{"formula": "product complex of the gas-phase ligand exchange BBr3 + Al(N(CH3)2)3 → BBr2N(CH3)2 + Al(N(CH3)2)2Br", "case": "total electron spin 0", "xc": "ωB97X-D3(BJ)", "scissile B–Br bond distance [angstrom]": 3.86, "bond order (Mayer) of the B–Br bond broken on going from reactants to products": 0.00, "scissile Al–N bond distance [angstrom]": 1.96, "bond order (Mayer) of the Al–N bond broken on going from reactants to products": 0.64, "B–N separation for the bond created by the reaction [angstrom]": 1.60, "B-N Mayer bond order (bond formed by the reaction)": 0.88}
{"formula": "the gas-phase protolysis MoOCl3 + H2O2 → MoO(OOH)Cl2 + HCl", "xc": "ωB97X-D3(BJ)", "d(Mo-Cl) for the reacting bond of reactant 1 [angstrom]": 2.24, "BO_Mayer(Mo–Cl) of the reacting bond in reactant 1": 1.09, "q_Hirshfeld(Mo) in the first reactant [e]": 0.76, "reacting H-O bond distance in reactant 2 [angstrom]": 0.97, "Mayer bond order of the reacting H-O bond in the second reactant": 0.98}